DFT results

With HSE06, we obtain for fcc K (crystal structure from r2SCAN) a ρλ at constant λ of 23.0 ×10⁻¹⁶ Ω m². Calculations on Y4PtGa12 (space group Im-3m) (r2SCAN structure) with r2SCAN + SOC yield a ρλ at constant λ of 27.9 ×10⁻¹⁶ Ω m². With RPBE, we obtain for AlV2C MAX phase (space group P63/mmc) (remark: not checked against measurements) a resistivity–mean free path product for transport along a, constant-λ approximation of 9.63 ×10⁻¹⁶ Ω m², a ρλ along the c axis at constant λ of 29.3 ×10⁻¹⁶ Ω m² and a direction-averaged ρ₀λ product (constant mean free path approximation) of 12.4 ×10⁻¹⁶ Ω m². With r2SCAN + SOC, we obtain for Ti3Pd5 intermetallic (space group P4/mmm) (crystal structure from r2SCAN) (remark: the lattice has imaginary phonons at 295 K in one or more functionals) a resistivity–mean free path product for transport along a, constant-λ approximation of 11.2 ×10⁻¹⁶ Ω m², a ρλ along the c axis at constant λ of 30.8 ×10⁻¹⁶ Ω m² and a ρ·λ (constant-MFP model, with ρ taken as 3/Tr σ) of 14.2 ×10⁻¹⁶ Ω m². Calculations on Li2CdPb intermetallic (space group Fm-3m) (crystal structure from r2SCAN) with HSE06 yield a ρλ at constant λ of 11.8 ×10⁻¹⁶ Ω m². Calculations on lithium rhodium germanide (LiRh2Ge) (space group Fm-3m) (crystal structure from r2SCAN) with r2SCAN yield a ρλ at constant λ of 11.0 ×10⁻¹⁶ Ω m². Calculations on zirconium ruthenium carbide (ZrRu3C) (space group Pm-3m) (crystal structure from r2SCAN) with PBEsol yield a ρλ at constant λ of 15.8 ×10⁻¹⁶ Ω m². With LAK, we obtain for barium palladium silicide (BaPdSi3) (space group I4mm) (crystal structure from r2SCAN) a resistivity–mean free path product for transport along a, constant-λ approximation of 13.0 ×10⁻¹⁶ Ω m², a ρλ along the c axis at constant λ of 24.7 ×10⁻¹⁶ Ω m² and a ρ·λ (constant-MFP model, with ρ taken as 3/Tr σ) of 15.4 ×10⁻¹⁶ Ω m². Calculations on ScPtIn (space group P-62m) (r2SCAN structure) with r2SCAN yield a resistivity–mean free path product for transport along a, constant-λ approximation of 21.4 ×10⁻¹⁶ Ω m², a ρλ along the c axis at constant λ of 9.50 ×10⁻¹⁶ Ω m² and a ρ·λ (constant-MFP model, with ρ taken as 3/Tr σ) of 15.1 ×10⁻¹⁶ Ω m². With HSE06, we obtain for HfRhGe (space group Pnma) (r2SCAN structure, axes b < a < c) a resistivity–mean free path product for transport along a, constant-λ approximation of 22.3 ×10⁻¹⁶ Ω m², a product of bulk resistivity and electron mean free path for current along b, with constant mean free path of 15.6 ×10⁻¹⁶ Ω m², a ρλ along the c axis at constant λ of 14.3 ×10⁻¹⁶ Ω m² and a ρ·λ (constant-MFP model, with ρ taken as 3/Tr σ) of 16.8 ×10⁻¹⁶ Ω m². With HSE06, we obtain for InTi2C MAX phase (remark: not checked against measurements) a resistivity–mean free path product for transport along a, constant-λ approximation of 14.5 ×10⁻¹⁶ Ω m², a ρλ along the c axis at constant λ of 82.8 ×10⁻¹⁶ Ω m² and a direction-averaged ρ₀λ product (constant mean free path approximation) of 19.9 ×10⁻¹⁶ Ω m². Calculations on YPdSn intermetallic (space group Pnma) (geometry optimized at the r²SCAN level, axis convention b < a < c) with HSE06 yield a resistivity–mean free path product for transport along a, constant-λ approximation of 19.8 ×10⁻¹⁶ Ω m², a product of bulk resistivity and electron mean free path for current along b, with constant mean free path of 14.7 ×10⁻¹⁶ Ω m², a ρλ along the c axis at constant λ of 25.9 ×10⁻¹⁶ Ω m² and a ρ·λ (constant-MFP model, with ρ taken as 3/Tr σ) of 19.1 ×10⁻¹⁶ Ω m². With HSE06, we obtain for LaRuSi2 (space group P21/m) (r2SCAN structure, axes b < a < c) a ρ·λ (constant-MFP model, with ρ taken as 3/Tr σ) of 20.7 ×10⁻¹⁶ Ω m². Calculations on RhSn4 intermetallic (space group I41/acd) (crystal structure from r2SCAN) with LAK yield a resistivity–mean free path product for transport along a, constant-λ approximation of 20.3 ×10⁻¹⁶ Ω m², a ρλ along the c axis at constant λ of 33.2 ×10⁻¹⁶ Ω m² and a ρ·λ (constant-MFP model, with ρ taken as 3/Tr σ) of 23.3 ×10⁻¹⁶ Ω m². With PBEsol, we obtain for Y5Ru2 intermetallic (space group C2/c) (r2SCAN-optimized geometry with lattice parameters b < c < a) a ρ·λ (constant-MFP model, with ρ taken as 3/Tr σ) of 31.7 ×10⁻¹⁶ Ω m². Calculations on Ca5Ag3 intermetallic (space group I4/mcm) (crystal structure from r2SCAN) with r2SCAN yield a resistivity–mean free path product for transport along a, constant-λ approximation of 19.9 ×10⁻¹⁶ Ω m², a ρλ along the c axis at constant λ of 23.2 ×10⁻¹⁶ Ω m² and a ρ·λ (constant-MFP model, with ρ taken as 3/Tr σ) of 20.9 ×10⁻¹⁶ Ω m².